PET-MAD-S 1.6 (machine-learned potential) run on TiMoS4 [P-6m2], neutral S vacancy (next to 3 Mo), 24-atom cell, from the pure elements (remark: doubtful: it includes the strain energy of another functional's geometry) finished: formation energy = 3.06 eV